| Formula | Space group | System | Functional | Remark | Result |
|---|---|---|---|---|---|
| TiNi15Al4 | P4/mmm | -0.75% (110) biaxial strain | PET-OMat-S (machine-learned potential) | - | energy relative to the unstrained cell 1.450 meV/atom; mean in-plane stress, positive in tension -2.766 GPa |
| GeBiGa3Te7 | P3m1 | -0.75% biaxial strain in the (0001) plane | rVV10 | - | energy relative to the unstrained cell 0.534 meV/atom; mean in-plane stress, positive in tension -0.439 GPa |
| In2PSb | P-4m2 | sheared by +3.6% between the [100] and [001] axes | PBEsol | - | energy relative to the unstrained cell 3.658 meV/atom; shear stress 1.102 GPa |
| trigonal tellurium | - | +3% (0001) biaxial strain | PBEsol+D3 | - | energy relative to the unstrained cell 8.349 meV/atom; mean in-plane stress, positive in tension 1.344 GPa |
| ZrSSe | C2/m | +1.5% strain applied along the [010] axis | optB88-vdW | - | energy relative to the unstrained cell 1.939 meV/atom; uniaxial stress, positive in tension 1.668 GPa |
| Zr4Co7Ge6 | Im-3m | -0.5% uniaxial strain along [001] | MACE-MPA-0 (machine-learned potential) | - | energy relative to the unstrained cell 0.236 meV/atom; uniaxial stress, positive in tension -1.052 GPa |
| BaPbSn2O6 | Amm2 | +1% (001) biaxial strain | PBE | - | energy relative to the unstrained cell 2.139 meV/atom; mean in-plane stress, positive in tension 2.562 GPa |
| high-temperature trivanadium pentoxide | - | -2% (001) biaxial strain | CHGNet 0.3.0 (machine-learned potential) | - | energy relative to the unstrained cell 3.523 meV/atom; mean in-plane stress, positive in tension -2.483 GPa |
| Ge2Sb2Se5 | Cm | (010)-plane biaxial strain: +1.6%, cell clamped out of plane | r2SCAN | - | energy relative to the unstrained cell 2.623 meV/atom; mean in-plane stress, positive in tension 0.990 GPa |
| B4 magnesium oxide | - | +1% (10-10) biaxial strain | PBE | - | energy relative to the unstrained cell 1.165 meV/atom; mean in-plane stress, positive in tension 1.623 GPa |
| K3Au3Sb2 | R-3m | +0.75% strain applied along the [0001] axis | PET-OMat-S (machine-learned potential) | - | energy relative to the unstrained cell 0.159 meV/atom; uniaxial stress, positive in tension 0.213 GPa |
| Ta3CN2 | C2/m | -1% uniaxial strain along [100] | PET-OMAD-S (machine-learned potential) | - | energy relative to the unstrained cell 1.399 meV/atom; uniaxial stress, positive in tension -4.218 GPa |
| GeSi5N8 | Pm | +2% (001) biaxial strain | r2SCAN | doubtful | energy relative to the unstrained cell 12.53 meV/atom |
| niobium pentoxide | Pmmn | (010)-plane biaxial strain: -3%, cell clamped out of plane | PET-OMat-S (machine-learned potential) | - | energy relative to the unstrained cell 27.66 meV/atom; mean in-plane stress, positive in tension -11.17 GPa |
| Ag11CuSn4 | Pmm2 | (001)-plane biaxial strain: +2.4%, cell clamped out of plane | PBE | doubtful | energy relative to the unstrained cell 10.84 meV/atom |
| Nb3CN2 | C2/m | +1.2% strain applied along the [001] axis | PET-MAD-S 1.6 (machine-learned potential) | - | energy relative to the unstrained cell 1.540 meV/atom; uniaxial stress, positive in tension 3.642 GPa |
| AlBNP | P-6m2 | -3% uniaxial strain along [11-20] | LDA | - | energy relative to the unstrained cell 15.91 meV/atom; uniaxial stress, positive in tension -12.15 GPa |
| cubic BaTiO3 | Pm-3m | +1.5% biaxial strain in the (110) plane | PBE | - | energy relative to the unstrained cell 6.166 meV/atom; mean in-plane stress, positive in tension 4.947 GPa |
| 4H-germanium | - | (0001)-plane biaxial strain: +2.4%, cell clamped out of plane | PBE | - | energy relative to the unstrained cell 12.09 meV/atom; mean in-plane stress, positive in tension 3.259 GPa |
| In2AlGaN4 | P3m1 | +0.8% uniaxial strain along [11-20] | SevenNet-l3i5 (machine-learned potential) | - | energy relative to the unstrained cell 0.484 meV/atom; uniaxial stress, positive in tension 1.422 GPa |
| hcp nickel | P6_3/mmc | +1.6% strain applied along the [1-100] axis | MACE-MPA-0 (machine-learned potential) | - | energy relative to the unstrained cell 2.000 meV/atom; uniaxial stress, positive in tension 3.668 GPa |
| HgGeTe2 | - | freestanding sheet, both in-plane lattice constants changed by +2.4% | RPBE | - | energy relative to the unstrained cell 8.783 meV/atom; mean in-plane stress, positive in tension 1.177 N/m |
| C11b molybdenum digermanide | - | +0.5% (001) biaxial strain | PET-OMat-S (machine-learned potential) | - | energy relative to the unstrained cell 0.871 meV/atom; mean in-plane stress, positive in tension 1.811 GPa |
| Sr2CuO2I2 | - | sheet, +1% biaxial strain in its plane | PBE | - | energy relative to the unstrained cell 1.771 meV/atom |
| Ge3C | P-4m2 | +2.4% (110) biaxial strain | PBEsol | doubtful | energy relative to the unstrained cell 10.35 meV/atom |
| CoPt3Ni2Cu6 | Pmm2 | +1.2% (100) biaxial strain | EAM (force field) | - | energy relative to the unstrained cell 2.513 meV/atom; mean in-plane stress, positive in tension 2.825 GPa |
| Hf5Nb3C8 | P4/mmm | +1.5% (100) biaxial strain | PET-MAD-S 1.6 (machine-learned potential) | - | energy relative to the unstrained cell 8.587 meV/atom; mean in-plane stress, positive in tension 7.485 GPa |
| Bi2Sb2Se3Te3 | R3m | -1% uniaxial strain along [1-100] | PBE+D3(BJ) | - | energy relative to the unstrained cell 0.548 meV/atom; uniaxial stress, positive in tension -0.580 GPa |
| GaAl3O6 | R-3 | -2% (0001) biaxial strain | PBEsol | - | energy relative to the unstrained cell 12.91 meV/atom; mean in-plane stress, positive in tension -10.92 GPa |
| Sn2Sb2Te5 | R3m | +1% (0001) biaxial strain | r²SCAN+rVV10 | - | energy relative to the unstrained cell 1.477 meV/atom; mean in-plane stress, positive in tension 0.692 GPa |
| HfZrS2Se2 | - | freestanding sheet, both in-plane lattice constants changed by -1% | PET-OMat-S+D3(BJ) (machine-learned potential) | - | energy relative to the unstrained cell 2.160 meV/atom; mean in-plane stress, positive in tension -0.896 N/m |
| TaCu | C2/m | -1% (010) biaxial strain | MACE-MPA-0 (machine-learned potential) | - | energy relative to the unstrained cell 1.930 meV/atom; mean in-plane stress, positive in tension -2.060 GPa |